[GGA-PBEsol] B2GaP3 in P3m1, #156, selenium substitutional on phosphorus (next to 1 B), 1 in every 12 substituted: substitution energy = 0.84 eV
[GGA-PBEsol] GeSb2Te4 in R-3m, Sn substituting for Sb, 1 in 8: substitution energy = -0.38 eV